Calculated properties

optPBE-vdW predicts that 2H-niobium disulphide (space group P63/mmc) has a D(E) averaged from about 0.4 eV below to about 0.4 eV above E_F of 0.724 states/eV per atom.